MoO3 in Cmcm, hole carriers; r2SCAN with spin–orbit coupling; maximum power factor divided by relaxation time at 300 K: 32 ×10¹⁰ W/(m K² s); maximum power factor divided by relaxation time at 600 K: 62 ×10¹⁰ W/(m K² s); maximum power factor divided by relaxation time at 900 K: 84 ×10¹⁰ W/(m K² s)
SrAgAsO4 in Cmcm, electron carriers; HSE06 with spin–orbit coupling; thermopower S with 1e+18 carriers/cm³ at 300 K: -372 uV/K; thermopower S with 1e+19 carriers/cm³ at 300 K: -185 uV/K; thermopower S with 1e+20 carriers/cm³ at 300 K: -55 uV/K